Computed values

Crystal	System	Method	Remark	Result
rutile TiO$_2$	Co$_{\mathrm{Ti}}$ defect, charge 0, spin 1/2, about C1 symmetry, nucleus: Ti with 6 O at 1.88 to 2.01 Å, 3.5 Å from the atom with the most spin	HSE06	hardly checked against measurements for such a metal; a lower, rearranged state exists	⁴⁷Ti isotropic hyperfine coupling constant 0.89 MHz; ⁴⁷Ti anisotropic hyperfine coupling b (A∥ = a + 2b) 0.08 MHz
amorphous In-Zn oxide (In:Zn = 1:5)	In atom (with a share of the trapped electrons; neighbours O at 2.09, 2.15, 2.22 and 2.27 Å; nearest metal Zn at 2.61 Å; 2.78 Å from the defect) at interstitial H (charge -1; as a hydroxyl; nearest metals Zn at 2.3 Å, Zn at 2.5 Å, Zn at 2.5 Å, Zn at 2.5 Å and In at 2.8 Å)	r2SCAN	a learned potential made the glass; it may ionize in a larger cell; metals trap two of the electrons, and in HSE06 such forms are almost never as stable as charge +1; includes a lasting rearrangement of the glass	number of s electrons gained within the atom's sphere on introducing the defect 0.12
Ge dangling bond (O_3≡Ge•) near the nitrided GeO$_2$/Ge(001) interface	5.1 Å into the amorphous GeO2 from interface 1, total charge 0, reaction: Ge• + H2O → Ge-OH + H	HSE06 + transition-state theory with a kT/h prefactor	one path at one site in one model; the released atom ends up bonded, not free; an end point may not be fully relaxed; more than one step, with one saddle converged; not checked against measurements	log₁₀ of the forward reaction rate (s⁻¹) including zero-point energy at 125 °C -5.9; log₁₀ of the forward reaction rate (s⁻¹) including zero-point energy at 400 °C 2.0
pristine Pt(111)	ordered monolayer of the amine C12H27N (R-NH2 → RNH2*, R = dodecyl), 3.75 molecules/nm², 1 per cell	rev-vdW-DF2	this kind of calculation missed its lab check; such changes were mostly too negative	ΔΦ -3.16 eV